Computed values

Task: estimate the r2SCAN result for Pd$_{12}$FeTi$_{3}$ [P4/mmm].
Answer: closest Ti–Pd contact distance 2.69 Å, Pd–Pd nearest-neighbor distance 2.74 Å and closest Fe–Pd contact distance 2.75 Å